[r2SCAN+rVV10] pristine Cu(111), C atom (bonded to 3 H and O; one of 4 alike) of intact adsorbed Sn(OMe)4, coverage 1.14 per nm² (remark: partly dissociated, with a bond stretched by over 18%): shortest C-H bond distance = 1.09 Å, maximum C–H bond length = 1.10 Å, C–O bond length = 1.42 Å, vertical distance above the highest heavy atom of the adsorbate-free surface = 4.9 Å
[r2SCAN+rVV10] Ru(0001) surface with a 1/4 ML p(2×2) oxygen adlayer in hcp hollow sites, C atom (bonded to 2 H and 2 C) of intact adsorbed CpH, coverage 0.99 per nm² (remark: a bond of the surface opens): shortest C-H bond distance = 1.09 Å, maximum C–H bond length = 1.10 Å, smallest bond length d(C–C) = 1.53 Å, largest bonded C–C distance = 1.55 Å, vertical distance above the highest heavy atom of the adsorbate-free surface = 1.7 Å
[r2SCAN+rVV10] hydroxylated monoclinic ZrO2 (-111) facet with 4.5 μ-OH groups per nm², C atom (bonded to 3 H and N; C-N 1.45 Å; one of 9 alike) of intact adsorbed Ta(NMe2)5, coverage 0.75 per nm² (remark: at best metastable, as a reacted form is lower; a bond of the surface opens): shortest C-H bond distance = 1.09 Å, maximum C–H bond length = 1.11 Å, vertical distance above the highest heavy atom of the adsorbate-free surface = 3.0 Å
[r2SCAN+rVV10] hydroxylated anatase TiO2(001), with 4.7 terminal OH per nm², C atom (bonded to 2 H and 2 C) of intact adsorbed Si(nPr)(OMe)3, coverage 0.78 per nm² (remark: the real surface's full reconstruction is left out): shortest C-H bond distance = 1.09 Å, maximum C–H bond length = 1.10 Å, smallest bond length d(C–C) = 1.52 Å, largest bonded C–C distance = 1.53 Å, vertical distance above the highest heavy atom of the adsorbate-free surface = 1.7 Å
[r2SCAN+rVV10] hydroxylated α-Al2O3(0001), with 15.3 bridging OH per nm², C atom (in a molecule with no bond to the surface; bonded to 3 H and N; one of 4 alike) of intact adsorbed Hf(NEtMe)4, coverage 0.73 per nm²: shortest C-H bond distance = 1.09 Å, maximum C–H bond length = 1.10 Å, C–N bond length = 1.46 Å, vertical distance above the highest heavy atom of the adsorbate-free surface = 3.0 Å
[r2SCAN+rVV10] GaN(0001) with its top Ga layer fully capped by OH and H2O in a 3:1 ratio, C atom (in C2H5Zn; bonded to 3 H and C) of the adsorbed product of the step O-H* + ZnEt2 → O-ZnEt* + C2H6, coverage 0.95 per nm² (remark: the slab has an unscreened polarization field; the surface is metastable, as it has a lower form; the product may have lower forms): shortest C-H bond distance = 1.09 Å, maximum C–H bond length = 1.10 Å, d(C–C) = 1.53 Å, vertical distance above the highest heavy atom of the adsorbate-free surface = 3.4 Å
[r2SCAN+rVV10] Mo(110) with one threefold-site O atom per two top-layer Mo atoms (2×1 periodicity), C atom (in CH3; bonded to 3 H, and to 3 Mo of the surface) of the adsorbed product of the step InMe3 → InMe2* + Me*, coverage 0.89 per nm² (remark: the product may have lower forms): shortest C-H bond distance = 1.10 Å, maximum C–H bond length = 1.11 Å, distance from C to the nearest surface Mo atom = 2.28 Å, longest adsorbate–surface C–Mo bond = 2.65 Å, vertical distance above the highest heavy atom of the adsorbate-free surface = 0.7 Å
[r2SCAN+rVV10] monoclinic HfO2(-111) fluorinated to 18.3 F atoms/nm², C atom (bonded to 2 H and 2 C) of intact adsorbed EtCOOH, coverage 0.76 per nm² (remark: the surface is metastable, as it has a lower form; a bond of the surface opens): shortest C-H bond distance = 1.09 Å, maximum C–H bond length = 1.10 Å, smallest bond length d(C–C) = 1.49 Å, largest bonded C–C distance = 1.52 Å, vertical distance above the highest heavy atom of the adsorbate-free surface = 2.1 Å
[r2SCAN+rVV10] pristine C54 TiSi2(001), C atom (in CH3AlCl2; bonded to 3 H and Al, and to Ti of the surface) of reacted AlMeCl2 (inserted into a surface bond), coverage 0.64 per nm² (remark: the thin slab distorts; the surface is metastable, as it has a lower form; other products may be lower): shortest C-H bond distance = 1.09 Å, maximum C–H bond length = 1.11 Å, C–Al bond length = 2.07 Å, r(C_ads–Ti_surf) = 2.39 Å, vertical distance above the highest heavy atom of the adsorbate-free surface = 2.3 Å
[r2SCAN+rVV10] pristine Co(0001), C atom (bonded to 2 H and 2 C; one of 2 alike) of intact adsorbed (benzene)(1,3-cyclohexadiene)ruthenium, coverage 1.19 per nm² (remark: partly dissociated, with a bond stretched by over 18%): shortest C-H bond distance = 1.09 Å, maximum C–H bond length = 1.10 Å, smallest bond length d(C–C) = 1.54 Å, largest bonded C–C distance = 1.55 Å, vertical distance above the highest heavy atom of the adsorbate-free surface = 4.1 Å
[r2SCAN+rVV10] bare cubic TaN(100), distorted, C atom (in C3H9Si; bonded to 3 H and Si; one of 3 alike) of reacted SiMe3(OMe) (split into C3H9Si (on N) and CH3O (on Ta)), coverage 0.65 per nm² (remark: the thin slab distorts; the surface is metastable, as it has a lower form; other products may be lower): shortest C-H bond distance = 1.09 Å, maximum C–H bond length = 1.10 Å, C–Si bond length = 1.87 Å, vertical distance above the highest heavy atom of the adsorbate-free surface = 2.7 Å
[r2SCAN+rVV10] clean β-Si3N4(10-10) surface, C atom (bonded to 3 H and O) of intact adsorbed MeOH, coverage 0.76 per nm²: shortest C-H bond distance = 1.08 Å, maximum C–H bond length = 1.09 Å, C–O bond length = 1.48 Å, vertical distance above the highest heavy atom of the adsorbate-free surface = 2.8 Å
[r2SCAN+rVV10] clean Ge(100)-p(2×2) surface with asymmetric dimers, C atom (in C4H10Ga; bonded to 3 H and C; one of 2 alike) of reacted GaEt3 (split into C4H10Ga (on Ge) and C2H5 (on Ge)), coverage 0.78 per nm² (remark: other products may be lower): shortest C-H bond distance = 1.09 Å, maximum C–H bond length = 1.10 Å, d(C–C) = 1.52 Å, vertical distance above the highest heavy atom of the adsorbate-free surface = 2.9 Å
[r2SCAN+rVV10] low-cristobalite SiO2 (101) facet terminated by single silanols at 4.9/nm², C atom (in C4H10O2Sb; bonded to 2 H, O and C; C-O 1.43 Å, C-C 1.51 Å) of the adsorbed product of the step O-H* + Sb(OEt)3 → O-Sb(OEt)2* + EtOH, coverage 0.61 per nm² (remark: the product may have lower forms): shortest C-H bond distance = 1.09 Å, maximum C–H bond length = 1.10 Å, vertical distance above the highest heavy atom of the adsorbate-free surface = 1.9 Å